Simulation summary

Calculations on RbMnTiSe₃ (P2₁/m) with r²SCAN+rVV10 yield a CBM effective mass of 1.30 mₑ.